Compound	Symmetry	System	Functional	Result	expt.
GaAl$_4$As$_5$ (gallium aluminum arsenide)	R3m	-	PET-OMat-S (machine-learned potential)	lowest ω$_{opt}$(Γ) (< 0 if imaginary) 47.13 1/cm	-
Cd$_2$SeTe	P3m1	+2.25% biaxial strain in the (0001) plane	bond-order (force field)	lowest ω$_{opt}$(Γ) (< 0 if imaginary) 56.75 1/cm	-
niobium arsenide	I4$_1$md	+3% uniaxial strain along [100]	PET-OMat-S+D3(BJ) (machine-learned potential)	lowest ω$_{opt}$(Γ) (< 0 if imaginary) 147.3 1/cm	-
ScAg2	P6/mmm	at 3 GPa	SevenNet-0 (machine-learned potential)	lowest ω$_{opt}$(Γ) (< 0 if imaginary) -41.16 1/cm	-
Hf2Zr3S10	-	sheet, +1.2% biaxial strain in its plane	r2SCAN meta-GGA	lowest ω$_{opt}$(Γ) (< 0 if imaginary) 29.52 1/cm	-
intermetallic TaNbRu$_2$	P4mm	-	PET-OMat-S (machine-learned potential)	lowest ω$_{opt}$(Γ) (< 0 if imaginary) 24.17 1/cm	-
Cd$_4$Se$_3$Te	P3m1	-	DFT (PBEsol)	lowest ω$_{opt}$(Γ) (< 0 if imaginary) 24.02 1/cm	-
Ta$_3$WO$_8$ (tantalum tungsten oxide)	Cmmm	-	PET-OMat-S (machine-learned potential)	lowest ω$_{opt}$(Γ) (< 0 if imaginary) 102.2 1/cm	-
zinc silicon nitride	P3m1	-1.2% biaxial strain in the (0001) plane	DFT (PBE)	lowest ω$_{opt}$(Γ) (< 0 if imaginary) 162.3 1/cm	-
Pb$_3$SnTi$_2$O$_9$ (lead tin titanium oxide)	Cm	-	MACE-MPA-0+D3(BJ) (machine-learned potential)	lowest ω$_{opt}$(Γ) (< 0 if imaginary) -31.90 1/cm	-
δ′-niobium nitride	-	+2% uniaxial strain along [0001]	optB88-vdW	lowest ω$_{opt}$(Γ) (< 0 if imaginary) 170.2 1/cm	-
zirconium disulfide	-	2D form	SevenNet-0+D3(BJ) (machine-learned potential)	lowest ω$_{opt}$(Γ) (< 0 if imaginary) 166.5 1/cm	-
Rb$_2$PdTe$_2$ (rubidium palladium telluride)	Immm	-	PET-OMat-S (machine-learned potential)	lowest ω$_{opt}$(Γ) (< 0 if imaginary) 44.89 1/cm	-
Ta$_2$Mo$_2$GeSi$_7$	P4mm	-	PET-MAD-S 1.6 (machine-learned potential)	lowest ω$_{opt}$(Γ) (< 0 if imaginary) 86.07 1/cm	-
RuSi$_2$ (ruthenium silicide)	Fm$\bar{3}$m	on the lattice of NiSi2	DFT (PBEsol)	lowest ω$_{opt}$(Γ) (< 0 if imaginary) 360.6 1/cm	-
SrPtSb	P-6m2	-	PET-MAD-S 1.6 (machine-learned potential)	lowest ω$_{opt}$(Γ) (< 0 if imaginary) 65.28 1/cm	-
rutile titanium dioxide	-	-3% biaxial strain in the (001) plane, other dimensions held	Buckingham (force field)	lowest ω$_{opt}$(Γ) (< 0 if imaginary) 25.28 1/cm	-
delta-WN	P-6m2	+1% biaxial strain in the (0001) plane	DFT (PBEsol)	lowest ω$_{opt}$(Γ) (< 0 if imaginary) 465.7 1/cm	-
Ti2Co2GeSi	Pmn21	-	SevenNet-0 (machine-learned potential)	lowest ω$_{opt}$(Γ) (< 0 if imaginary) 90.40 1/cm	-
Sc$_3$In$_2$N$_5$ (scandium indium nitride)	R$\bar{3}$m	+1.5% biaxial strain in the (0001) plane, other dimensions held	MACE-MPA-0+D3(BJ) (machine-learned potential)	lowest ω$_{opt}$(Γ) (< 0 if imaginary) 72.22 1/cm	-
HfSnS$_4$ (hafnium tin sulfide)	P2$_1$/m	-	PET-OMat-S (machine-learned potential)	lowest ω$_{opt}$(Γ) (< 0 if imaginary) 34.53 1/cm	-
Hf$_3$Zr$_2$N$_5$ (hafnium zirconium nitride)	Immm	-	PET-OMAD-S (machine-learned potential)	lowest ω$_{opt}$(Γ) (< 0 if imaginary) 111.1 1/cm	-
WS2	P63/mmc	-	PET-OMat-S+D3(BJ) (machine-learned potential)	lowest ω$_{opt}$(Γ) (< 0 if imaginary) 22.69 1/cm	-
BaPbSn$_2$O$_6$ (barium lead tin oxide)	P4/mmm	-	DFT-LDA	lowest ω$_{opt}$(Γ) (< 0 if imaginary) -85.56 1/cm; mean clamped-ion dielectric constant 5.307; n$_{avg}$ (long-wavelength limit, mean over directions) 2.304; double refraction (n$_e$ − n$_o$) -0.022	-
Ge$_2$Ga$_2$Se$_5$	P$\bar{3}$m1	-	DFT-LDA	lowest ω$_{opt}$(Γ) (< 0 if imaginary) -56.86 1/cm	-
MgCdSTe	P3m1	+3% biaxial strain in the (0001) plane	r2SCAN meta-GGA	lowest ω$_{opt}$(Γ) (< 0 if imaginary) 43.63 1/cm	-
cadmium titanate	R3c	-	DFT (PBEsol)	lowest ω$_{opt}$(Γ) (< 0 if imaginary) 93.10 1/cm	-
Li$_2$PdH$_4$ (lithium palladium hydride)	I4/mmm	-3% biaxial strain in the (001) plane	DFT (PBE)	lowest ω$_{opt}$(Γ) (< 0 if imaginary) 226.7 1/cm; mean clamped-ion dielectric constant 5.023	-
intermetallic LaIn$_3$	Pm$\bar{3}$m	on the lattice of LuIn3	DFT-LDA	lowest ω$_{opt}$(Γ) (< 0 if imaginary) 98.08 1/cm	-
alpha-LiAlO2	R-3m	at 3 GPa	DFT (PBE)	lowest ω$_{opt}$(Γ) (< 0 if imaginary) 255.1 1/cm; mean clamped-ion dielectric constant 3.091; n$_{avg}$ (long-wavelength limit, mean over directions) 1.758; double refraction (n$_e$ − n$_o$) -0.057	LiAlO2 (phase not stated) at ambient pressure: refractive index = 1.6223 (at 589 nm, middle principal value)
Cd3HgSe4	P3m1	-	Stillinger-Weber (force field)	lowest ω$_{opt}$(Γ) (< 0 if imaginary) 40.79 1/cm	-
TaSi$_2$C$_3$	P3m1	-	PET-MAD-S 1.6 (machine-learned potential)	lowest ω$_{opt}$(Γ) (< 0 if imaginary) 72.48 1/cm	-